First-principles data

compound; symmetry; theory; Debye temperature from elastic wave velocities [K]
In₂Al₂AsP₃; P4̄m2, tetragonal; DFT (PBEsol); 352.5
TaZn₂Sb; I4̄m2, tetragonal; DFT (PBEsol); 337.1